compound & case & method & remark & result \\
\hline
clean (111) surface of iridium & surface Ir atom (bonded to 9 Ir, and to N of the adsorbate; 0.1 Å above the adsorbate-free surface's top heavy atom) beside the adsorbed product of the step NMe2* → MeN=CH2* + H* (earlier: NMe2 is adsorbed alone), coverage 0.98 per nm² & r²SCAN on r²SCAN+rVV10 geometries & the product may have lower forms & Bader charge of Ir (ground state) 0.13 e; Bader charge of Ir (with the core hole, counting its charge) -0.03 e \\
zinc-blende ZnS & complex formed by sodium substituting for zinc and a zinc vacancy defect, charge -1 & r2SCAN & such values missed their lab check, which had only other elements & initial-state S 2p binding-energy shift from the perfect crystal (one atom 2.2 Å from the defect's centre) 0.39 eV; initial-state S 2p binding-energy shift from the perfect crystal (mean over 2 atoms 2.9 Å from the defect's centre, the lower in value of 2 sorts there) -1.22 eV; initial-state S 2p binding-energy shift from the perfect crystal (mean over 2 atoms 2.9 Å from the defect's centre, the higher in value of 2 sorts there) -1.15 eV; initial-state Zn 2p binding-energy shift from the perfect crystal (mean over 2 atoms 3.3 Å from the defect's centre) -0.65 eV; initial-state S 2p binding-energy shift from the perfect crystal (one atom 3.6 Å from the defect's centre) 0.54 eV; initial-state S 2p binding-energy shift from the perfect crystal (one atom 3.8 Å from the defect's centre) -0.52 eV \\
AlN(10-10), with one OH on each top Al and one H on each top N & surface Al atom (bonded to 3 N and O, and to F of the adsorbate; 1.6 Å below the adsorbate-free surface's top heavy atom) beside intact adsorbed WF6, coverage 1.08 per nm² & r²SCAN ΔSCF on r²SCAN+rVV10 geometries & its lab check passed, but had no case like this; the surface is metastable, as it has a lower form; partly dissociated, with a bond stretched by over 18%; at best metastable, as a reacted form is lower; a bond of the surface opens & core-level Al 2p3/2 binding-energy shift (relative to the substrate's own line) 0.91 eV; initial-state part of the Al 2p3/2 shift (relative to the substrate's own line) 0.61 eV; final-state (screening) part of the Al 2p3/2 shift (relative to the substrate's own line) 0.30 eV \\
the gas-phase dissociative ionization e⁻ + SiF3(hmds) → SiF3 + hmds⁺ (rearranged) + 2 e⁻ & hmds: bis(trimethylsilyl)amido & r²SCAN-D4//ωB97X-D3(BJ) & not checked against measurements & thermochemical threshold energy at 0 K 10.81 eV \\